Computed values

KMoSbO5 [P21/c] was studied in r²SCAN with spin–orbit coupling, where its valence-band spin splitting equals 0.00 meV, its coefficient α of the SOC-induced valence-band spin splitting equals 0.00 eV Å, its spin splitting of the conduction band equals 0.00 meV and its coefficient α of the linear-in-k spin splitting in the conduction band equals 0.00 eV Å.